Relaxed structures from a DFT study of interstitial H near the interface of SiO2 on the polar faces of GaN

They can include metastable forms and reference structures, such as a clean host or a free molecule. Learned potentials proposed many of the starting structures, and made any amorphous part.

A periodic cell (Ga79H7N75O73Si33, charge +1), relaxed in r2SCAN:
267
Lattice="11.4786 0 0 -0.4415 11.4701 0 0.483 -0.349 25.1699" pbc="T T T"
N 2.296 8.861 0.438
N 8.453 7.215 0.522
N 4.59 11.128 0.599
N 9.377 4.194 0.703
N 6.246 4.895 0.747
N 3.221 5.747 0.716
N 0.113 6.491 0.719
N 5.407 8.029 0.685
N 1.007 3.48 0.85
N 10.704 9.575 0.829
N 7.718 10.37 0.847
N 1.882 0.472 0.853
N 10.312 1.199 0.908
N 7.195 1.939 0.897
N 4.109 2.736 0.967
Ga 4.069 9.363 1.211
Ga 3.716 0.896 1.342
Ga 8.011 5.443 1.269
Ga 1.877 7.074 1.259
Ga 10.25 7.747 1.254
Ga 7.194 8.564 1.326
Ga 1.023 10.101 1.319
Ga 6.753 0.127 1.381
Ga 8.975 2.442 1.435
Ga 2.761 4.009 1.432
Ga 11.119 4.75 1.36
Ga 4.996 6.218 1.366
Ga 0.56 1.716 1.501
Ga 5.879 3.199 1.523
Ga 9.451 10.902 1.494
N 1.899 7.057 3.246
N 10.251 7.787 3.248
N 4.093 9.329 3.218
N 6.755 0.132 3.347
N 3.68 0.901 3.33
N 11.148 4.733 3.323
N 8.062 5.505 3.261
N 4.99 6.268 3.312
N 7.192 8.548 3.283
N 1.021 10.081 3.283
N 0.584 1.689 3.424
N 8.954 2.447 3.392
N 5.873 3.201 3.44
N 2.768 3.989 3.369
N 9.419 10.857 3.421
Ga 3.218 5.783 3.936
Ga 0.122 6.533 3.895
Ga 8.508 7.27 3.933
Ga 5.415 8.061 3.915
Ga 2.35 8.826 3.92
Ga 10.742 9.551 3.943
Ga 1.914 0.388 3.958
Ga 10.29 1.181 4.024
Ga 7.195 1.91 4.008
Ga 4.087 2.69 3.992
Ga 1.002 3.485 3.994
Ga 9.377 4.248 3.961
Ga 6.318 5.008 3.975
Ga 7.638 10.327 3.968
Ga 4.547 11.091 3.952
N 1.903 0.39 5.92
N 4.09 2.701 5.948
N 1.006 3.47 5.934
N 9.378 4.247 5.919
N 6.315 5.008 5.929
N 3.238 5.773 5.887
N 0.136 6.529 5.874
N 8.512 7.281 5.905
N 5.435 8.058 5.896
N 2.358 8.834 5.888
N 10.753 9.566 5.903
N 7.646 10.33 5.932
N 4.557 11.097 5.924
N 10.296 1.169 5.979
N 7.187 1.921 5.953
Ga 3.663 0.901 6.539
Ga 8.951 2.456 6.543
Ga 5.87 3.222 6.548
Ga 2.766 4.004 6.537
Ga 11.153 4.742 6.52
Ga 1.916 7.044 6.493
Ga 10.281 7.796 6.524
Ga 9.423 10.828 6.546
Ga 6.767 0.134 6.564
Ga 0.603 1.679 6.56
Ga 8.063 5.511 6.587
Ga 4.993 6.277 6.556
Ga 7.197 8.553 6.561
Ga 4.119 9.318 6.558
Ga 1.025 10.085 6.558
N 1.944 7.047 8.428
N 6.785 0.138 8.534
N 3.664 0.907 8.498
N 0.624 1.675 8.536
N 8.943 2.45 8.484
N 5.865 3.229 8.505
N 2.748 4.021 8.483
N 11.148 4.724 8.471
N 5.007 6.273 8.528
N 10.279 7.8 8.485
N 7.213 8.559 8.545
N 4.138 9.319 8.543
N 1.03 10.092 8.542
N 9.447 10.818 8.511
N 8.051 5.503 8.566
Ga 10.287 1.174 9.033
Ga 0.176 6.526 8.992
Ga 7.181 1.95 9.131
Ga 4.069 2.732 9.052
Ga 1.005 3.489 9.139
Ga 9.391 4.215 9.14
Ga 2.345 8.796 9.131
Ga 4.561 11.135 9.11
Ga 1.935 0.389 9.193
Ga 6.278 4.986 9.232
Ga 3.235 5.781 9.166
Ga 8.535 7.279 9.172
Ga 5.465 8.028 9.176
Ga 10.763 9.543 9.195
Ga 7.69 10.344 9.165
N 10.282 1.181 10.938
N 4.01 2.764 10.94
N 0.245 6.525 10.863
N 7.15 1.952 11.089
N 9.379 4.192 11.098
N 3.255 5.783 11.096
N 2.383 8.806 11.086
N 4.551 11.157 11.096
N 0.947 3.481 11.165
N 8.533 7.269 11.173
N 5.488 8.054 11.219
N 10.809 9.479 11.219
N 7.757 10.362 11.153
N 1.957 0.406 11.285
N 6.232 4.959 11.259
Ga 0.527 1.647 11.541
Ga 4.131 9.354 11.463
Ga 11.128 4.855 11.604
Ga 6.804 0.165 11.696
Ga 3.772 1.054 11.736
Ga 8.946 2.397 11.701
Ga 5.74 3.119 11.718
Ga 10.381 7.604 11.655
Ga 9.571 10.89 11.71
Ga 2.758 4.018 11.777
Ga 8.035 5.442 11.763
Ga 1.914 7.007 11.784
Ga 7.267 8.603 11.753
Ga 1.094 10.032 11.914
Ga 4.927 6.269 11.964
O 10.652 6.044 13.065
O 4.896 2.023 13.2
O 10.807 0.069 13.289
H 2.767 3.949 13.301
H 1.718 6.914 13.293
O 8.86 1.863 13.438
O 6.13 11.195 13.417
O 8.167 5.434 13.564
O 1.423 9.701 13.654
O 4.866 6.473 13.803
O 7.255 8.87 13.762
Si 9.617 5.574 14.242
Si 9.76 0.828 14.288
H 6.958 8.088 14.255
Si 6.943 10.411 14.52
Si 4.94 2.413 14.804
O 6.044 3.624 14.869
O 10.086 4.178 14.887
O 3.161 8.084 14.95
O 8.358 11.091 14.879
Si 2.322 9.471 14.954
O 3.437 10.67 14.978
Si 3.943 6.679 15.133
O 3.484 2.889 15.316
O 2.855 5.465 15.285
O 9.674 6.77 15.336
O 10.565 1.633 15.439
O 0.952 3.512 15.631
O 5.409 1.175 15.731
O 5.945 10.177 15.756
Si 10.867 3.169 15.889
Si 2.472 4.013 15.906
Si 4.604 11.088 16.02
O 7.403 5.79 16.053
Si 6.768 4.272 16.176
O 1.461 9.531 16.302
O 4.811 6.771 16.54
Si 8.562 6.87 16.498
O 8.166 8.448 16.642
O 7.874 3.227 16.7
O 10.44 9.857 16.87
O 5.605 4.414 17.297
O 10.326 3.328 17.425
O 2.588 4.107 17.491
Si 0.439 9.585 17.525
Si 8.967 9.602 17.5
O 4.116 10.827 17.524
O 8.015 10.896 17.678
Si 5.263 5.903 17.867
O 9.137 6.429 17.93
Si 8.81 3.147 18.035
O 0.472 8.169 18.328
O 0.867 10.801 18.526
O 6.602 6.379 18.699
O 8.584 1.753 18.799
Si 2.709 4.851 18.906
O 4.039 5.791 18.905
Si 7.961 0.273 18.99
O 9.312 9.143 19.016
Si 4.821 -0.171 19.058
O 6.369 0.277 19.127
O 8.341 4.301 19.083
Si 8.128 5.911 19.102
O 1.426 5.797 19.172
O 3.944 1.164 19.317
Si 0.963 7.287 19.601
O 2.84 3.645 19.95
O 3.993 10.041 20.023
Si 1.145 -0.157 20.068
O 2.252 8.021 20.242
O 1.593 1.381 20.314
Si 3.067 2.096 20.321
O 8.09 11.03 20.334
Si 9.381 10.063 20.363
O 8.587 6.553 20.499
O 10.64 11.069 20.466
O 11.214 7.107 20.664
Si 2.835 9.357 20.948
O 1.628 10.429 21.049
Si 9.756 7.329 21.319
O 9.443 8.914 21.479
O 3.908 2.206 21.694
O 5.342 0.055 22.316
O 3.229 8.929 22.468
Si 4.815 1.485 22.806
O 9.667 6.744 22.849
O 5.726 8.967 23.397
O 4.923 4.483 23.498
O 11.066 4.58 23.54
O 1.111 7.648 23.512
O 6.034 2.245 23.571
O 9.77 2.225 23.622
O 8.363 4.416 23.633
O 2.326 5.047 23.559
O 1.12 1.193 23.73
O 6.971 6.566 23.657
O 7.786 -0.244 23.799
O 4.272 6.92 23.802
O 8.316 8.637 23.84
Si 2.279 8.701 23.784
Ga 5.597 10.709 23.761
O 9.911 10.652 23.821
Ga 0.757 5.896 23.924
O 1.631 10.201 23.877
O 3.701 1.022 23.961
Si 9.79 3.766 24.045
Ga 6.602 4.01 23.963
Si 8.524 7.051 23.954
Ga 10.855 0.894 24.101
Si 3.776 5.389 24.085
Si 5.733 7.568 24.082
Si 8.443 10.174 24.243
Si 2.306 0.279 24.262
H 7.651 1.558 25.04
H 1.498 3.077 24.995
H 11.132 9.346 24.982
H 4.678 2.412 25.122

A periodic cell (Ga79H7N75O73Si33, net moment 1 μB), relaxed in r2SCAN:
267
Lattice="11.4786 0 0 -0.4415 11.4701 0 0.483 -0.349 25.1699" pbc="T T T"
N 2.299 8.87 0.428
N 8.458 7.225 0.515
N 4.598 11.139 0.591
N 9.384 4.203 0.691
N 6.253 4.904 0.735
N 3.227 5.756 0.707
N 0.118 6.499 0.714
N 5.414 8.04 0.678
N 1.89 0.481 0.844
N 1.015 3.491 0.84
N 10.711 9.585 0.82
N 7.725 10.381 0.836
N 10.319 1.208 0.897
N 7.203 1.948 0.886
N 4.119 2.746 0.956
Ga 4.074 9.374 1.209
Ga 3.724 0.907 1.341
Ga 8.019 5.451 1.267
Ga 1.883 7.083 1.258
Ga 10.258 7.758 1.254
Ga 7.201 8.576 1.326
Ga 1.03 10.111 1.319
Ga 6.762 0.138 1.381
Ga 8.983 2.452 1.431
Ga 2.77 4.018 1.428
Ga 11.126 4.758 1.36
Ga 5.004 6.228 1.362
Ga 0.568 1.727 1.495
Ga 5.889 3.209 1.518
Ga 9.459 10.911 1.492
N 1.91 7.071 3.236
N 10.263 7.8 3.24
N 4.104 9.342 3.208
N 6.768 0.145 3.34
N 3.692 0.913 3.319
N 11.158 4.745 3.315
N 8.074 5.516 3.253
N 5.003 6.28 3.302
N 7.204 8.561 3.276
N 1.032 10.093 3.275
N 0.595 1.702 3.411
N 8.967 2.459 3.38
N 5.888 3.213 3.43
N 2.781 4.001 3.359
N 9.431 10.87 3.412
Ga 3.231 5.797 3.934
Ga 0.134 6.546 3.895
Ga 8.521 7.282 3.933
Ga 5.428 8.074 3.913
Ga 2.362 8.839 3.921
Ga 10.754 9.565 3.948
Ga 1.925 0.402 3.957
Ga 10.304 1.193 4.024
Ga 7.211 1.924 4.01
Ga 4.102 2.702 3.989
Ga 1.015 3.497 3.992
Ga 9.389 4.258 3.964
Ga 6.332 5.019 3.975
Ga 7.652 10.34 3.972
Ga 4.558 11.104 3.952
N 1.917 0.405 5.906
N 7.21 1.937 5.947
N 4.11 2.714 5.934
N 1.023 3.485 5.92
N 9.393 4.256 5.915
N 6.332 5.022 5.922
N 3.256 5.792 5.876
N 0.151 6.547 5.863
N 8.528 7.293 5.898
N 5.452 8.074 5.885
N 2.374 8.851 5.879
N 10.767 9.583 5.9
N 7.665 10.344 5.928
N 4.571 11.112 5.914
N 10.313 1.185 5.964
Ga 3.672 0.917 6.542
Ga 5.89 3.234 6.55
Ga 2.785 4.019 6.53
Ga 11.171 4.757 6.52
Ga 1.93 7.062 6.493
Ga 10.297 7.813 6.528
Ga 6.782 0.15 6.561
Ga 0.618 1.694 6.57
Ga 8.978 2.462 6.562
Ga 8.082 5.523 6.592
Ga 5.012 6.294 6.556
Ga 7.215 8.568 6.563
Ga 4.135 9.332 6.558
Ga 1.042 10.106 6.567
Ga 9.444 10.852 6.56
N 1.96 7.068 8.421
N 6.8 0.156 8.516
N 3.672 0.926 8.485
N 0.646 1.697 8.518
N 8.98 2.452 8.498
N 5.894 3.241 8.498
N 2.778 4.04 8.459
N 11.169 4.746 8.455
N 5.033 6.294 8.52
N 10.296 7.817 8.48
N 7.234 8.573 8.537
N 4.16 9.332 8.533
N 1.051 10.115 8.535
N 9.471 10.848 8.513
N 8.073 5.517 8.565
Ga 4.089 2.747 9.043
Ga 0.194 6.541 8.996
Ga 10.344 1.194 9.113
Ga 7.211 1.959 9.137
Ga 1.032 3.502 9.146
Ga 9.421 4.225 9.142
Ga 2.365 8.819 9.133
Ga 4.572 11.157 9.097
Ga 1.936 0.423 9.238
Ga 6.296 4.999 9.231
Ga 3.255 5.797 9.153
Ga 8.554 7.295 9.176
Ga 5.488 8.046 9.186
Ga 10.783 9.568 9.193
Ga 7.709 10.366 9.157
N 4.038 2.781 10.927
N 0.258 6.556 10.868
N 10.361 1.194 11.01
N 7.18 1.958 11.093
N 1.001 3.552 11.095
N 9.409 4.2 11.089
N 3.287 5.816 11.07
N 2.415 8.821 11.085
N 7.762 10.377 11.116
N 4.57 11.181 11.061
N 6.25 4.971 11.25
N 8.553 7.282 11.185
N 5.519 8.074 11.239
N 10.825 9.503 11.197
N 1.975 0.419 11.262
Ga 4.163 9.385 11.465
Ga 11.169 4.864 11.598
Ga 10.404 7.641 11.636
Ga 6.815 0.168 11.687
Ga 3.765 1.064 11.709
Ga 8.999 2.392 11.709
Ga 5.761 3.122 11.704
Ga 2.774 4.049 11.748
Ga 8.059 5.439 11.745
Ga 9.57 10.901 11.719
Ga 1.942 7.024 11.773
Ga 7.298 8.634 11.767
Ga 0.584 1.757 11.883
Ga 1.114 10.065 11.884
Ga 4.943 6.281 11.964
O 10.669 6.01 13.086
O 4.906 1.99 13.183
H 2.84 4.007 13.272
H 1.751 6.885 13.279
O 6.045 11.012 13.35
O 8.807 1.864 13.443
O 8.172 5.343 13.544
O 10.053 11.236 13.451
O 1.371 9.631 13.627
O 4.79 6.423 13.799
O 7.469 8.957 13.783
Si 9.604 5.552 14.232
Si 9.623 0.799 14.341
H 8.068 8.394 14.298
Si 6.874 10.395 14.548
Si 4.915 2.366 14.784
O 6.026 3.567 14.887
Si 2.248 9.426 14.942
O 10.064 4.227 15.01
O 3.112 8.054 14.998
O 3.331 10.651 14.994
O 8.539 -0.195 15.09
Si 3.899 6.644 15.135
O 3.462 2.853 15.296
O 2.803 5.434 15.312
O 9.54 6.833 15.253
O 10.515 1.616 15.428
O 5.37 1.113 15.703
O 0.928 3.462 15.675
O 5.825 10.078 15.726
Si 10.841 3.129 15.913
Si 2.45 3.967 15.906
Si 4.529 11.036 16.007
O 7.367 5.722 16.058
Si 6.743 4.204 16.193
O 1.355 9.491 16.276
O 4.774 6.708 16.549
Si 8.486 6.838 16.478
O 7.851 3.165 16.728
O 8.088 8.419 16.652
O 10.348 9.842 16.9
O 5.589 4.353 17.324
O 10.311 3.244 17.466
O 2.608 4.04 17.495
Si 0.365 9.571 17.517
Si 8.878 9.567 17.528
O 4.073 10.809 17.529
O 7.911 10.841 17.739
Si 5.238 5.849 17.869
O 9.109 6.396 17.893
Si 8.791 3.09 18.058
O 0.413 8.166 18.341
O 0.816 10.792 18.505
O 6.584 6.337 18.695
O 8.542 1.711 18.849
Si 2.683 4.813 18.895
O 4.025 5.734 18.926
Si 7.894 0.242 19.041
O 9.232 9.092 19.037
Si 4.761 -0.175 19.055
O 8.338 4.27 19.09
O 1.402 5.779 19.111
Si 8.117 5.877 19.085
O 6.303 0.279 19.178
O 3.878 1.16 19.293
Si 0.94 7.257 19.579
O 2.753 3.625 19.969
O 3.926 10.044 20.025
Si 1.089 -0.19 20.054
O 2.239 7.974 20.22
O 1.556 1.335 20.343
Si 3.016 2.078 20.323
Si 9.329 10.031 20.37
O 8.025 10.983 20.38
O 10.574 11.057 20.427
O 8.584 6.53 20.478
O 11.21 7.058 20.661
Si 2.784 9.323 20.933
O 1.538 10.352 21.028
Si 9.75 7.298 21.309
O 9.455 8.884 21.483
O 3.895 2.191 21.674
O 5.335 0.052 22.314
O 3.205 8.91 22.448
Si 4.813 1.488 22.791
O 9.654 6.727 22.843
O 5.722 8.975 23.386
O 6.037 2.253 23.54
O 4.922 4.487 23.491
O 11.071 4.586 23.528
O 2.329 5.065 23.549
O 1.093 7.662 23.517
O 9.78 2.232 23.608
O 8.364 4.41 23.62
O 1.125 1.2 23.719
O 6.973 6.575 23.651
O 7.79 -0.239 23.785
O 4.279 6.926 23.794
O 8.321 8.645 23.829
Si 2.272 8.707 23.781
Ga 5.6 10.717 23.761
O 9.914 10.661 23.805
Ga 0.757 5.905 23.924
O 1.644 10.215 23.862
O 3.703 1.041 23.954
Si 9.794 3.772 24.037
Ga 6.603 4.014 23.956
Si 8.525 7.06 23.952
Ga 10.861 0.901 24.096
Si 3.78 5.399 24.081
Si 5.737 7.578 24.078
Si 8.449 10.182 24.236
Si 2.312 0.29 24.257
H 7.662 1.565 25.029
H 1.505 3.089 24.986
H 11.14 9.354 24.973
H 4.683 2.421 25.111

A periodic cell (Ga79H7N75O73Si33, net moment 1 μB), relaxed in r2SCAN:
267
Lattice="11.4786 0 0 -0.4415 11.4701 0 0.483 -0.349 25.1699" pbc="T T T"
N 2.3 8.867 0.427
N 8.459 7.222 0.513
N 4.598 11.134 0.589
N 9.384 4.2 0.692
N 6.254 4.9 0.734
N 3.227 5.752 0.704
N 0.118 6.495 0.71
N 5.414 8.035 0.674
N 1.889 0.479 0.844
N 1.015 3.486 0.841
N 10.711 9.581 0.82
N 7.725 10.376 0.835
N 10.319 1.206 0.899
N 7.203 1.945 0.886
N 4.117 2.743 0.957
Ga 4.075 9.369 1.206
Ga 3.723 0.903 1.339
Ga 8.019 5.449 1.266
Ga 1.883 7.079 1.255
Ga 10.257 7.753 1.251
Ga 7.201 8.571 1.323
Ga 1.029 10.108 1.317
Ga 6.761 0.134 1.377
Ga 8.982 2.449 1.432
Ga 2.769 4.015 1.428
Ga 11.126 4.755 1.358
Ga 5.003 6.224 1.359
Ga 0.568 1.723 1.498
Ga 5.887 3.205 1.517
Ga 9.458 10.908 1.491
N 1.908 7.064 3.233
N 10.26 7.794 3.238
N 4.102 9.336 3.203
N 6.764 0.139 3.335
N 3.689 0.908 3.318
N 11.156 4.739 3.315
N 8.07 5.512 3.251
N 4.999 6.274 3.298
N 7.202 8.555 3.271
N 1.03 10.089 3.274
N 0.593 1.696 3.415
N 8.964 2.454 3.383
N 5.883 3.208 3.429
N 2.777 3.995 3.36
N 9.428 10.864 3.412
Ga 3.228 5.791 3.934
Ga 0.132 6.541 3.894
Ga 8.517 7.278 3.932
Ga 5.425 8.067 3.911
Ga 2.36 8.832 3.916
Ga 10.752 9.558 3.943
Ga 4.556 11.097 3.947
Ga 1.924 0.395 3.958
Ga 10.3 1.187 4.023
Ga 7.204 1.917 4.007
Ga 4.097 2.696 3.989
Ga 1.012 3.492 3.993
Ga 9.385 4.255 3.961
Ga 6.327 5.015 3.974
Ga 7.646 10.333 3.968
N 1.914 0.397 5.911
N 7.199 1.929 5.944
N 4.103 2.707 5.937
N 1.017 3.477 5.927
N 9.388 4.254 5.912
N 6.325 5.017 5.92
N 3.25 5.783 5.876
N 0.147 6.539 5.864
N 8.523 7.288 5.896
N 5.447 8.064 5.876
N 2.369 8.841 5.87
N 10.764 9.573 5.895
N 7.656 10.336 5.923
N 4.567 11.104 5.904
N 10.307 1.178 5.969
Ga 3.678 0.904 6.542
Ga 8.963 2.461 6.546
Ga 5.881 3.23 6.549
Ga 2.782 4.013 6.533
Ga 11.165 4.753 6.517
Ga 1.929 7.056 6.497
Ga 10.29 7.804 6.527
Ga 9.434 10.835 6.546
Ga 6.772 0.14 6.565
Ga 0.615 1.684 6.564
Ga 8.073 5.52 6.589
Ga 5.005 6.291 6.562
Ga 7.203 8.559 6.566
Ga 4.131 9.323 6.556
Ga 1.04 10.089 6.561
N 1.958 7.06 8.421
N 6.791 0.145 8.518
N 3.68 0.909 8.487
N 0.634 1.685 8.536
N 8.958 2.454 8.482
N 5.879 3.239 8.497
N 2.767 4.029 8.469
N 11.16 4.74 8.459
N 5.02 6.291 8.52
N 10.289 7.81 8.48
N 7.219 8.565 8.533
N 4.153 9.321 8.505
N 1.049 10.095 8.529
N 9.462 10.829 8.501
N 8.063 5.512 8.56
Ga 10.297 1.177 9.047
Ga 4.083 2.733 9.049
Ga 0.194 6.543 8.994
Ga 7.19 1.952 9.13
Ga 1.023 3.509 9.123
Ga 9.405 4.225 9.136
Ga 4.566 11.109 9.139
Ga 1.956 0.387 9.185
Ga 6.283 5.001 9.233
Ga 3.251 5.795 9.162
Ga 8.539 7.293 9.174
Ga 5.458 8.055 9.224
Ga 2.389 8.811 9.163
Ga 10.783 9.557 9.193
Ga 7.698 10.35 9.151
N 4.021 2.771 10.934
N 0.255 6.531 10.865
N 10.307 1.183 10.961
N 7.174 1.961 11.083
N 0.968 3.506 11.136
N 9.397 4.199 11.083
N 3.272 5.79 11.084
N 2.409 8.813 11.073
N 7.764 10.371 11.116
N 4.565 11.154 11.071
N 8.554 7.276 11.181
N 5.512 8.056 11.207
N 10.819 9.498 11.206
N 1.971 0.411 11.271
N 6.243 4.962 11.251
Ga 0.569 1.677 11.477
Ga 11.142 4.866 11.601
Ga 10.401 7.629 11.629
Ga 6.793 0.158 11.651
Ga 3.804 1.039 11.704
Ga 8.962 2.408 11.703
Ga 5.754 3.123 11.71
Ga 8.045 5.444 11.748
Ga 7.266 8.616 11.738
Ga 9.562 10.884 11.725
Ga 2.779 4.037 11.769
Ga 1.944 7.04 11.77
Ga 4.134 9.366 11.877
Ga 1.13 10.016 11.895
Ga 4.946 6.305 11.954
O 10.673 6.008 13.087
O 4.904 2.041 13.195
H 2.741 3.954 13.292
H 1.733 6.896 13.277
O 10.679 -0.033 13.36
O 6.192 11.273 13.4
O 8.913 1.957 13.46
O 8.178 5.359 13.548
O 7.449 9.026 13.746
O 1.364 9.681 13.661
O 4.808 6.418 13.797
Si 9.607 5.573 14.24
Si 9.731 0.867 14.325
H 7.928 8.391 14.3
Si 6.954 10.492 14.531
Si 4.935 2.409 14.796
O 6.053 3.603 14.896
Si 2.289 9.459 14.945
O 10.073 4.259 15.034
O 3.136 8.079 15.007
O 3.367 10.688 15.02
O 8.277 11.254 15.044
Si 3.929 6.676 15.133
O 9.56 6.861 15.25
O 3.482 2.897 15.306
O 2.827 5.475 15.325
O 10.599 1.666 15.439
O 5.382 1.169 15.732
O 0.953 3.529 15.679
O 5.908 10.175 15.711
Si 10.874 3.184 15.94
Si 2.48 4.013 15.921
Si 4.577 11.08 16.012
O 7.398 5.754 16.066
Si 6.771 4.238 16.202
O 1.404 9.514 16.29
O 4.811 6.744 16.545
Si 8.517 6.873 16.483
O 7.879 3.198 16.738
O 8.12 8.454 16.655
O 10.39 9.866 16.9
O 5.617 4.389 17.332
O 10.339 3.283 17.488
O 2.631 4.07 17.509
Si 0.405 9.59 17.52
Si 8.918 9.602 17.526
O 4.141 10.82 17.536
O 7.957 10.884 17.736
Si 5.266 5.889 17.868
O 9.138 6.428 17.899
Si 8.814 3.127 18.072
O 0.44 8.182 18.345
O 0.852 10.809 18.514
O 6.611 6.379 18.695
O 8.572 1.747 18.862
Si 2.718 4.844 18.907
O 4.052 5.777 18.925
Si 7.933 0.273 19.047
O 9.265 9.126 19.037
Si 4.804 -0.159 19.063
O 8.357 4.307 19.099
O 1.433 5.802 19.134
Si 8.14 5.915 19.088
O 6.343 0.305 19.195
O 3.912 1.174 19.297
Si 0.964 7.282 19.589
O 2.809 3.652 19.977
O 3.965 10.059 20.032
Si 1.125 -0.161 20.057
O 2.257 8.009 20.23
O 1.582 1.372 20.328
Si 3.05 2.099 20.32
Si 9.366 10.056 20.374
O 8.066 11.013 20.384
O 10.613 11.08 20.44
O 8.602 6.567 20.481
O 11.231 7.079 20.668
Si 2.815 9.353 20.942
O 1.586 10.402 21.04
Si 9.773 7.323 21.315
O 9.485 8.91 21.488
O 3.913 2.199 21.68
O 5.343 0.052 22.316
O 3.221 8.928 22.46
Si 4.821 1.486 22.798
O 9.669 6.737 22.844
O 5.731 8.97 23.383
O 4.926 4.485 23.488
O 11.073 4.583 23.529
O 2.332 5.058 23.546
O 1.106 7.657 23.509
O 6.041 2.249 23.554
O 9.78 2.23 23.61
O 8.368 4.413 23.619
O 6.979 6.572 23.647
O 1.126 1.2 23.72
O 7.792 -0.241 23.786
O 4.281 6.923 23.789
O 8.325 8.643 23.825
Si 2.276 8.708 23.781
Ga 5.603 10.712 23.761
O 9.916 10.66 23.808
Ga 0.761 5.901 23.921
Si 8.53 7.058 23.949
O 1.635 10.21 23.867
O 3.704 1.034 23.953
Si 9.796 3.77 24.038
Ga 6.607 4.013 23.957
Ga 10.862 0.9 24.097
Si 3.782 5.395 24.077
Si 5.74 7.573 24.074
Si 8.451 10.18 24.235
Si 2.311 0.287 24.256
H 7.661 1.564 25.029
H 1.505 3.083 24.987
H 11.139 9.352 24.973
H 4.683 2.419 25.112
